First-principles data

Calculations on Th₃Pd₄ intermetallic in R3̄ with r2SCAN (remark: metallic, and in good metals electrons carry most of the heat) yield a B/G of 5.59, a speed of sound (longitudinal) of 3.41 km/s, a sound velocity vT (shear mode) of 1.30 km/s, an average speed of sound of 1.47 km/s, a Debye temperature of 155 K and a minimum lattice thermal conductivity κ_min of 0.42 W/m-K.